Calculated properties

With LDA, we obtain for a (10-10) slab of lithium barium magnesium silicide (Li2BaMg2Si2) (space group R-3m, rhombohedral) (6.5 Å thick film) a work function of 3.3 eV.